| Crystal | Case | Functional | Remark | Result |
|---|---|---|---|---|
| gas-phase reaction Ti(OMe)4 → Ti(OMe)3 + OMe | - | a collision-limit estimate on ωB97M(2)//PBE0-D3(BJ) | not checked against measurements | log10 of the upper limit to the high-pressure-limit rate constant (s⁻¹) at 200 °C -23.5; log10 of the upper limit to the high-pressure-limit rate constant (s⁻¹) at 300 °C -15.9; log10 of the upper limit to the high-pressure-limit rate constant (s⁻¹) at 400 °C -10.6 |
| gas-phase reaction Ir(iPr-amd)3 → Ir(iPr-amd)2 + iPr-amd | iPr-amd: N,N'-diisopropylacetamidinato | a collision-limit estimate on r2SCAN-D4//PBE0-D3(BJ) | not checked against measurements | log10 of the upper limit to the high-pressure-limit rate constant (s⁻¹) at 200 °C -6.7; log10 of the upper limit to the high-pressure-limit rate constant (s⁻¹) at 300 °C -1.3; log10 of the upper limit to the high-pressure-limit rate constant (s⁻¹) at 400 °C 2.4 |
| the gas-phase reaction [Lu(OMe)3]2 → 2 Lu(OMe)3 | - | a collision-limit estimate on PBE0-D3(BJ) | not checked against measurements | log10 of the upper limit to the high-pressure-limit rate constant (s⁻¹) at 200 °C -10.8; log10 of the upper limit to the high-pressure-limit rate constant (s⁻¹) at 300 °C -5.5; log10 of the upper limit to the high-pressure-limit rate constant (s⁻¹) at 400 °C -1.8 |
| gas-phase reaction Ag(iPr-amd) → Ag + iPr-amd | iPr-amd: N,N'-diisopropylacetamidinato | a collision-limit estimate on CCSD(T)//PBE0-D3(BJ) | not checked against measurements | log10 of the upper limit to the high-pressure-limit rate constant (s⁻¹) at 300 °C -1.7; log10 of the upper limit to the high-pressure-limit rate constant (s⁻¹) at 400 °C 1.1 |
| gas-phase reaction Hf(NHMe)(OMe)3 → Hf(OMe)3 + NHMe | - | a collision-limit estimate on ωB97M-V//PBE0-D3(BJ) | not checked against measurements | log10 of the upper limit to the high-pressure-limit rate constant (s⁻¹) at 200 °C -24.4; log10 of the upper limit to the high-pressure-limit rate constant (s⁻¹) at 300 °C -16.7; log10 of the upper limit to the high-pressure-limit rate constant (s⁻¹) at 400 °C -11.3 |
| gas-phase reaction Ti(SiH3)(OMe)3 → Ti(OMe)3 + SiH3 | - | a collision-limit estimate on ωB97M(2)//PBE0-D3(BJ) | not checked against measurements | log10 of the upper limit to the high-pressure-limit rate constant (s⁻¹) at 200 °C -3.9; log10 of the upper limit to the high-pressure-limit rate constant (s⁻¹) at 300 °C 0.1; log10 of the upper limit to the high-pressure-limit rate constant (s⁻¹) at 400 °C 2.9 |
| gas-phase reaction Ni(OAc)2 → Ni(OAc) + OAc | - | a collision-limit estimate on CCSD(T)//PBE0-D3(BJ) | not checked against measurements; a ground state's spin is unsure; a large T1 diagnostic; the program warned about an electronic state | log10 of the upper limit to the high-pressure-limit rate constant (s⁻¹) at 200 °C -28.1; log10 of the upper limit to the high-pressure-limit rate constant (s⁻¹) at 300 °C -19.9; log10 of the upper limit to the high-pressure-limit rate constant (s⁻¹) at 400 °C -14.1 |
| gas-phase reaction Sc(OMe)3 → Sc(OMe)2 + OMe | - | a collision-limit estimate on r2SCAN-D4//PBE0-D3(BJ) | not checked against measurements | log10 of the upper limit to the high-pressure-limit rate constant (s⁻¹) at 200 °C -31.2; log10 of the upper limit to the high-pressure-limit rate constant (s⁻¹) at 300 °C -22.4; log10 of the upper limit to the high-pressure-limit rate constant (s⁻¹) at 400 °C -16.3 |
| gas-phase reaction GaMe(NMe2)2 → GaMe(NMe2) + NMe2 | - | a collision-limit estimate on CCSD(T)//PBE0-D3(BJ) | not checked against measurements | log10 of the upper limit to the high-pressure-limit rate constant (s⁻¹) at 200 °C -15.7 |
| gas-phase reaction MgCp(SiMe3) → MgCp + SiMe3 | - | a collision-limit estimate on ωB97M-V//PBE0-D3(BJ) | not checked against measurements | log10 of the upper limit to the high-pressure-limit rate constant (s⁻¹) at 400 °C -1.8 |
| gas-phase reaction CuCp(PH3) → CuCp + PH3 | - | a collision-limit estimate on PBE0-D3(BJ) | not checked against measurements | log10 of the upper limit to the high-pressure-limit rate constant (s⁻¹) at 200 °C -2.4; log10 of the upper limit to the high-pressure-limit rate constant (s⁻¹) at 300 °C 1.1; log10 of the upper limit to the high-pressure-limit rate constant (s⁻¹) at 400 °C 3.5 |
| gas-phase reaction MoCl5(PH3) → MoCl5 + PH3 | - | a collision-limit estimate on r2SCAN-D4//PBE0-D3(BJ) | not checked against measurements | log10 of the upper limit to the high-pressure-limit rate constant (s⁻¹) at 200 °C 11.4; log10 of the upper limit to the high-pressure-limit rate constant (s⁻¹) at 300 °C 12.5 |
| gas-phase reaction AlMeCl2(NH3) → AlMeCl2 + NH3 | - | a collision-limit estimate on CCSD(T)//PBE0-D3(BJ) | not checked against measurements | log10 of the upper limit to the high-pressure-limit rate constant (s⁻¹) at 200 °C 3.1; log10 of the upper limit to the high-pressure-limit rate constant (s⁻¹) at 300 °C 5.6; log10 of the upper limit to the high-pressure-limit rate constant (s⁻¹) at 400 °C 7.4 |
| gas-phase reaction NiCl2(NH3) → NiCl2 + NH3 | - | a collision-limit estimate on r2SCAN-D4//PBE0-D3(BJ) | not checked against measurements | log10 of the upper limit to the high-pressure-limit rate constant (s⁻¹) at 200 °C 3.0; log10 of the upper limit to the high-pressure-limit rate constant (s⁻¹) at 300 °C 5.3; log10 of the upper limit to the high-pressure-limit rate constant (s⁻¹) at 400 °C 6.8 |
| the gas-phase reaction Cu(Me-amd) → Cu + Me-amd | Me-amd: N,N'-dimethylacetamidinato | a collision-limit estimate on CCSD(T)//PBE0-D3(BJ) | not checked against measurements; the program warned about an electronic state | log10 of the upper limit to the high-pressure-limit rate constant (s⁻¹) at 200 °C -14.3; log10 of the upper limit to the high-pressure-limit rate constant (s⁻¹) at 300 °C -8.9; log10 of the upper limit to the high-pressure-limit rate constant (s⁻¹) at 400 °C -5.1 |
| the gas-phase reaction RhF3 → RhF2 + F | - | a collision-limit estimate on CCSD(T)//PBE0-D3(BJ) | not checked against measurements; the program warned about an electronic state | log10 of the upper limit to the high-pressure-limit rate constant (s⁻¹) at 200 °C -10.5; log10 of the upper limit to the high-pressure-limit rate constant (s⁻¹) at 300 °C -5.9; log10 of the upper limit to the high-pressure-limit rate constant (s⁻¹) at 400 °C -2.7 |